First-principles data

1. H1 K1 N3 (No. 1): hybrid DFT (HSE06) high-frequency dielectric constant 2.11, lowest zone-centre optical mode frequency 20 cm^-1, highest zone-centre vibrational frequency including the LO shift 3571 cm^-1
2. Al1 Ca2 N4 Ta1 (No. 82): hybrid DFT (HSE06) high-frequency dielectric constant 4.85, lowest zone-centre optical mode frequency 145 cm^-1, highest zone-centre vibrational frequency including the LO shift 876 cm^-1